Simulation summary

r2SCAN ΔSCF on r2SCAN+rVV10 geometries gives a surface O atom (bonded to 2 Hf; 0.7 Å below the adsorbate-free surface's top heavy atom) beside the adsorbed product of the step O-H* + O-MoO2Cl* → (O)2MoO2* + HCl (earlier: MoO2Cl2 binds at O-H and loses Cl as HCl) on OH-terminated m-HfO2(-111) (terminal OH: 2.3 nm⁻², bridging OH: 2.3 nm⁻²) (coverage = 0.76/nm2) (remark: its lab check passed, but had no case like this; the product may have lower forms) a core-level O 1s binding energy (from the vacuum level of the adsorbate-free surface, calibrated to one measured line) of 534.21 eV, a core-level O 1s binding-energy shift (relative to the substrate's own line) of -0.99 eV, an initial-state part of the O 1s shift (relative to the substrate's own line) of -1.04 eV and a final-state (screening) part of the O 1s shift (relative to the substrate's own line) of 0.05 eV.